Computed values

Compound; System; Functional; Remark; Result
a free-standing (001) film of 6 cation layers cut from monoclinic (P21/c) Hf0.5Zr0.5O2; Hf and Zr in alternate planes, 2×1 cell, bare, doped with 2 La for Hf and 1 O vacancy per 53 Å² cell, dopants in the second cation layer at the face with the lower vacuum level before doping; r2SCAN+rVV10; "not checked against measurements; the doped film is only metastable"; "mean change on doping in the bond vectors of cation layer 1, counted from the face with the higher vacuum level before doping 0.04 Å; mean change on doping in the bond vectors of cation layer 2, counted from the face with the higher vacuum level before doping 0.04 Å; mean change on doping in the bond vectors of cation layer 3, counted from the face with the higher vacuum level before doping 0.08 Å; mean change on doping in the bond vectors of cation layer 4, counted from the face with the higher vacuum level before doping 0.24 Å; mean change on doping in the bond vectors of cation layer 5, counted from the face with the higher vacuum level before doping 0.71 Å; mean change on doping in the bond vectors of cation layer 6, counted from the face with the higher vacuum level before doping 0.51 Å"
unsupported (-111) nanosheet comprising 6 cationic layers of m-HfO2 (P21/c); bare, with 1 Al-for-Hf and 1 F-for-O substitutions per 44 Å² cell in the outermost cation layer; r2SCAN+rVV10; not checked against measurements; "layer-resolved mean bond-vector change on doping, cation layer 1 from the dopant side 0.33 Å; layer-resolved mean bond-vector change on doping, cation layer 2 from the dopant side 0.15 Å; layer-resolved mean bond-vector change on doping, cation layer 3 from the dopant side 0.05 Å; layer-resolved mean bond-vector change on doping, cation layer 4 from the dopant side 0.03 Å; layer-resolved mean bond-vector change on doping, cation layer 5 from the dopant side 0.01 Å; layer-resolved mean bond-vector change on doping, cation layer 6 from the dopant side 0.01 Å"
unsupported (-111) nanosheet comprising 6 cationic layers of m-HfO2 (P21/c); H2O-covered faces (2 per face), doped with 2 La on Hf sites and 1 O vacancy per 44 Å² cell, dopants one cation layer below the surface; r2SCAN+rVV10; not checked against measurements; "layer-resolved mean bond-vector change on doping, cation layer 1 from the dopant side 0.51 Å; layer-resolved mean bond-vector change on doping, cation layer 2 from the dopant side 0.55 Å; layer-resolved mean bond-vector change on doping, cation layer 3 from the dopant side 0.15 Å; layer-resolved mean bond-vector change on doping, cation layer 4 from the dopant side 0.06 Å; layer-resolved mean bond-vector change on doping, cation layer 5 from the dopant side 0.03 Å; layer-resolved mean bond-vector change on doping, cation layer 6 from the dopant side 0.02 Å"